When Li$_2$PtSb (space group F-43m) is calculated with r²SCAN, the shear modulus of elasticity is 35 GPa and the modulus of elasticity in tension is 93 GPa. We ran r²SCAN on LiPt (space group P-6m2) and found that its shear modulus of elasticity is 56 GPa and its modulus of elasticity in tension is 145 GPa. When 2H-WSe2 (space group P63/mmc) is calculated with r2SCAN+D4, the shear modulus of elasticity is 36 GPa and the modulus of elasticity in tension is 86 GPa. Experimentally, WSe2 (P63/mmc) has a Young's modulus of 258.6 GPa (monolayer). We ran r²SCAN on FeAl6 (space group Cmcm) and found that its shear modulus of elasticity is 67 GPa and its modulus of elasticity in tension is 169 GPa. We ran r²SCAN on Fe$_{31}$Pd$_{32}$Cu (space group I4/mmm) and found that its shear modulus of elasticity is 72 GPa and its modulus of elasticity in tension is 190 GPa. When Pb$_3$(AsO$_4$)$_2$ (space group P2$_1$/c) is calculated with r²SCAN, the shear modulus of elasticity is 25 GPa and the modulus of elasticity in tension is 64 GPa. When Ti$_4$PdZn (space group P4/mmm) is calculated with r²SCAN, the shear modulus of elasticity is 59 GPa and the modulus of elasticity in tension is 155 GPa. When Ti$_2$InC MAX phase is calculated with r²SCAN, the shear modulus of elasticity is 106 GPa and the modulus of elasticity in tension is 254 GPa.